Within LDA+SOC, Pt2WTaTe8 (#10) is found to have a D(E) averaged from about 0.4 eV below to about 0.4 eV above EF of 0.582 states/eV per atom. Within DFT-LDA, Al3TiRu2 (#47) is found to have a D(E) averaged from about 0.4 eV below to about 0.4 eV above EF of 0.555 states/eV per atom. Within GGA-PBE, TaC (#156) (at 6 GPa) is found to have a D(E) averaged from about 0.4 eV below to about 0.4 eV above EF of 0.388 states/eV per atom. AlB2Sb2P (#156) was studied in GGA-PBE, where its D(E) averaged from about 0.4 eV below to about 0.4 eV above EF equals 0.223 states/eV per atom. Within GGA-PBE, Co2PAs2Cl (#4) (+2.4% [001]/[010] shear strain) (remark: doubtful: the average over energy may be far from the value at the Fermi level itself, and can even change the other way) is found to have a D(E) averaged from about 0.4 eV below to about 0.4 eV above EF of 0.341 states/eV per atom. Within r²SCAN, Ni5Co4Fe2Mn (#47) is found to have a D(E) averaged from about 0.4 eV below to about 0.4 eV above EF of 0.677 states/eV per atom, a spin polarisation near the Fermi level of -52.63 % and a largest on-site spin moment of 3.203 μB. Within GGA-PBE, Sn4S4SeTe3 (#160) is found to have a D(E) averaged from about 0.4 eV below to about 0.4 eV above EF of 0.258 states/eV per atom. ZrHf5N6 (#12) was studied in GGA-PBE, where its D(E) averaged from about 0.4 eV below to about 0.4 eV above EF equals 0.301 states/eV per atom. Within GGA-PBE, Mo2C (Pbcn) (+3% biaxial strain in the (001) plane) is found to have a D(E) averaged from about 0.4 eV below to about 0.4 eV above EF of 0.621 states/eV per atom, an E_strained − E_unstrained of 33.15 meV atom⁻¹ and an average in-plane stress (tensile positive) of 13.85 GPa. Al2Ga4N3As3 (#156) (-2% equibiaxial strain in (0001)) was studied in DFT-LDA, where its D(E) averaged from about 0.4 eV below to about 0.4 eV above EF equals 0.113 states/eV per atom, its E_strained − E_unstrained equals 7.800 meV atom⁻¹ and its average in-plane stress (tensile positive) equals -3.857 GPa. Co2NiSe4 (#227) (at the lattice parameters of NiCo2S4) was studied in r²SCAN, where its D(E) averaged from about 0.4 eV below to about 0.4 eV above EF equals 0.344 states/eV per atom. HfNbAlC (P63mc) was studied in PW91, where its D(E) averaged from about 0.4 eV below to about 0.4 eV above EF equals 0.322 states/eV per atom. Within GGA-PBE, MoTa2Se8 (#65) is found to have a D(E) averaged from about 0.4 eV below to about 0.4 eV above EF of 0.584 states/eV per atom. ordered W0.75Mo0.25Te2 (#6) was studied in GGA-PBE, where its D(E) averaged from about 0.4 eV below to about 0.4 eV above EF equals 0.303 states/eV per atom. Within r²SCAN, PdMnOSe (#6) (at the lattice parameters of CrPdOSe) is found to have a D(E) averaged from about 0.4 eV below to about 0.4 eV above EF of 0.462 states/eV per atom and a largest on-site spin moment of 3.497 μB. Within r2SCAN+rVV10, Ti4S3Se4Te (#156) is found to have a D(E) averaged from about 0.4 eV below to about 0.4 eV above EF of 0.365 states/eV per atom. Within GGA-PBE, MoW3GeSi7 (#107) (under biaxial strain of +3% in the (110) plane, other dimensions fixed) is found to have a D(E) averaged from about 0.4 eV below to about 0.4 eV above EF of 0.196 states/eV per atom, an E_strained − E_unstrained of 37.49 meV atom⁻¹ and an average in-plane stress (tensile positive) of 13.68 GPa. Si2CGe (Cm) (+2% uniaxial strain along [100]) was studied in r²SCAN, where its D(E) averaged from about 0.4 eV below to about 0.4 eV above EF equals 0.177 states/eV per atom, its E_strained − E_unstrained equals 3.579 meV atom⁻¹ and its uniaxial stress σ (positive in tension) equals 3.976 GPa. VWO4 (#14) (↑↓↑↓ spin stacking of (001) planes) was studied in LDA+U, where its D(E) averaged from about 0.4 eV below to about 0.4 eV above EF equals 0.387 states/eV per atom and its largest on-site spin moment equals 1.785 μB. Within LDA (VWN), Ni2FeMn (#47) (under biaxial strain of +2% in the (001) plane, other dimensions fixed) is found to have a D(E) averaged from about 0.4 eV below to about 0.4 eV above EF of 1.050 states/eV per atom and a largest on-site spin moment of 2.747 μB. GeBi3GaTe7 (P3m1) was studied in DFT-LDA, where its D(E) averaged from about 0.4 eV below to about 0.4 eV above EF equals 0.261 states/eV per atom. Within WC, VTaC2 (P-6) (at 15 GPa) (remark: doubtful: the average over energy may be far from the value at the Fermi level itself, and can even change the other way) is found to have a D(E) averaged from about 0.4 eV below to about 0.4 eV above EF of 0.441 states/eV per atom. Within optB88-vdW, Ta3Nb4N7 (I4/mmm) (-2% biaxial strain in the (001) plane) is found to have a D(E) averaged from about 0.4 eV below to about 0.4 eV above EF of 0.445 states/eV per atom. MoP (#194) was studied in GGA-PBE, where its D(E) averaged from about 0.4 eV below to about 0.4 eV above EF equals 0.444 states/eV per atom.